DFT results

With r2SCAN meta-GGA, we obtain for AlGa₃Sb₂As₂ (Pm) a mean distance from As to its 4 nearest neighbours of 2.481 Å and a mean distance from Sb to its 4 nearest neighbours of 2.639 Å. Calculations on Ga₆P₃Sb₂As (Cm) with HSE06 hybrid DFT yield a mean distance from As to its 4 nearest neighbours of 2.467 Å and a mean distance from Sb to its 4 nearest neighbours of 2.609 Å. Calculations on Tl₃AsO₄ (P6₃) with r2SCAN meta-GGA (remark: doubtful: two programs disagree under PBEsol) yield a mean distance from As to its 4 nearest neighbours of 1.699 Å. Calculations on In₄NSbAs₂ (Pm) with r2SCAN meta-GGA yield a mean distance from As to its 4 nearest neighbours of 2.647 Å and a mean distance from Sb to its 4 nearest neighbours of 2.775 Å. With r2SCAN meta-GGA, we obtain for AuIn₄Sb₄As (Imm2) a mean distance from As to its 4 nearest neighbours of 2.586 Å. Calculations on Al₂In₄NAs₅ (Pm) with r2SCAN meta-GGA yield a mean distance from As to its 4 nearest neighbours of 2.556 Å. With HSE06 hybrid DFT, we obtain for Co₄As₂P₂SeS₃ (P1) a mean distance from As to its 4 nearest neighbours of 2.319 Å. With DFT (PBEsol), we obtain for In₆N₂AsPSb₂ (Cm) a mean distance from As to its 4 nearest neighbours of 2.581 Å and a mean distance from P to its 4 nearest neighbours of 2.512 Å. With r2SCAN+D3(BJ), we obtain for Sc2AsPS8 (P1) a mean distance from As to its 4 nearest neighbours of 2.165 Å. With r2SCAN meta-GGA, we obtain for ordered CdAs₀.₂₅P₁.₇₅ (P2) a mean distance from As to its 4 nearest neighbours of 2.522 Å and a mean distance from P to its 4 nearest neighbours of 2.427 Å.